DFT results

Ca4SbTe3 (Pm-3m) by DFT (r2SCAN) -> enthalpy of formation -1.61 eV per atom
NiSi₂(111) (Fm3̄m)/ZnS(111)B (F4̄3m) junction, fit 3 by r2SCAN+rVV10 -> d_min (film–substrate) 2.17 Å, interfacial dipole shift -0.962 eV
Ru(101̄1) (P6₃/mmc)/TlCl(110) (Pm3̄m) junction by r2SCAN+rVV10 (remark: this method failed a lab check: work of separation) -> ideal work of separation (W_sep) 1.27 J/m2
Fe(110) (Im3̄m) on top of ZnF₂(100) (P4₂/mnm), fit 2 by r2SCAN+rVV10 with HSE06 band edges (remark: this method failed a lab check: a barrier's change between two metals on one substrate) -> Schottky barrier height for electrons 1.50 eV, Schottky barrier height for holes 4.65 eV
V/BeTe(001) interface by DFT (r2SCAN) -> interfacial energy γ 1.01 J/m2
Sb(0001) on TaN(10−10) (tungsten carbide structure) by r2SCAN+rVV10 -> separation work 0.460 J/m2, adhesion work (no more than twice the surface energy of the metal) 0.456 J/m2, angle of contact 58.8 °, interfacial distance 2.92 Å
Bi₂GeO₅(401) surface (Cmc2₁) by DFT (r2SCAN) (remark: may be polar) -> specific surface energy 0.89 J/m2
Er2RuIr (Fm-3m), partner: Cu(001), face: (1 0 0) by r2SCAN+rVV10 -> work of adhesion to Cu(001) (r2SCAN+rVV10) 3.59 J/m2, ratio of work of adhesion to work of cohesion for the interface with Cu(001) (DFT, r2SCAN+rVV10) 0.88
WSe₂ monolayer/Cr(110) interface by r2SCAN+rVV10 with HSE06 band edges (remark: this method failed a lab check: a barrier's change between two contacts, against spectra) -> Schottky barrier height for electrons 0.759 eV, Schottky barrier height for holes 0.990 eV
Co(0001) (P6₃/mmc)/MgPd(111) (Pm3̄m) junction by r2SCAN+rVV10 -> ideal work of separation (W_sep) 2.97 J/m2, d_min (film–substrate) 2.52 Å, Φ(Co) − Φ(MgPd) 0.379 eV
Al₄CO₄(010) (Cmc2₁)/MgF₂(101) (P4₂/mnm) junction by r2SCAN+rVV10 with HSE06 band edges -> valence-band offset (Al₄CO₄ minus MgF₂) 3.28 eV, conduction-band offset (Al₄CO₄ minus MgF₂) -1.14 eV
Fm-3m NaF(100) on P63mc MgTe(10-10), fit 2 by r2SCAN+rVV10 -> ideal work of separation (W_sep) 0.401 J/m2, d_min (film–substrate) 1.93 Å, interfacial dipole shift -2.79 eV
In0.6875Ga0.3125As0.75P0.25/In0.625Al0.375P on InP(001) by HSE06+SOC -> conduction-band offset (In₀.₆₂₅Al₀.₃₇₅P minus In₀.₆₈₇₅Ga₀.₃₁₂₅As₀.₇₅P₀.₂₅) 0.794 eV, valence-band offset (In₀.₆₈₇₅Ga₀.₃₁₂₅As₀.₇₅P₀.₂₅ minus In₀.₆₂₅Al₀.₃₇₅P) 0.420 eV, calculated energy gap of In₀.₆₈₇₅Ga₀.₃₁₂₅As₀.₇₅P₀.₂₅ 0.723 eV, calculated energy gap of In₀.₆₂₅Al₀.₃₇₅P 1.94 eV
C(0001) (P6₃/mmc)/MgS(100) (Fm3̄m) junction by r2SCAN+rVV10 (remark: this method failed a lab check: work of separation) -> ideal work of separation (W_sep) 0.325 J/m2
CaSnO₃–AgNbO₃ heterointerface on a (001) NdScO₃ substrate by a dielectric-dependent hybrid+SOC -> valence-band offset (CaSnO₃ minus AgNbO₃) -1.50 eV, calculated energy gap of CaSnO₃ 4.69 eV, calculated energy gap of AgNbO₃ 2.22 eV
Li₃Zn₂Be₈B₃O₁₆(110) surface (Pc) by DFT (r2SCAN) -> specific surface energy 1.11 J/m2
InGaZr₂Te₂ (P4̄m2) by DFT (r2SCAN) -> enthalpy of formation -0.73 eV per atom
PdSi/Si(111) interface by r2SCAN with HSE06 band edges -> Schottky barrier height for electrons 0.601 eV, Schottky barrier height for holes 0.518 eV
Al(110) (Fm3̄m)/Si₃N₄(101̄0) (P6₃/m) junction, fit 2 by r2SCAN+rVV10 (remark: this method failed a lab check: work of separation) -> ideal work of separation (W_sep) 2.75 J/m2
AlN(112̄0) (P6₃mc)/Ca₂SiO₄(010) (Pnma) junction by r2SCAN+rVV10 -> ideal work of separation (W_sep) 1.62 J/m2, d_min (film–substrate) 1.76 Å, interfacial dipole shift 1.01 eV
Pt₄InSn (Pmc2₁) by DFT (r2SCAN) -> bulk elastic modulus 174 GPa
NiTe₂(0001) (P3̄m1) on top of ZnS(110) (F4̄3m), fit 3 by r2SCAN+rVV10 with HSE06 band edges (remark: this method failed a lab check: a barrier's change between two metals on one substrate) -> Schottky barrier height for electrons 1.49 eV, Schottky barrier height for holes 1.91 eV
W(110) on Sn-ended Ti2SnC(0001) (211 MAX structure) by r2SCAN+rVV10 -> separation work 3.52 J/m2, adhesion work (no more than twice the surface energy of the metal) 3.52 J/m2, angle of contact 95.8 °, interfacial distance 2.36 Å
NiSb(101̄1) (P6₃/mmc) on top of MgO(100) (Fm3̄m) by r2SCAN+rVV10 with HSE06 band edges (remark: this method failed a lab check: a barrier's change between two metals on one substrate) -> Schottky barrier height for electrons 3.38 eV, Schottky barrier height for holes 3.32 eV